Simulation summary

HSE06 at r²SCAN's lattice run on HfO2 [Pca21], C on O's site next to Ta on Hf's site, charge -3, at a 4-fold site of O, C1 symmetry finished: bond length r(C–Ta) in the defect centre = 1.963 angstrom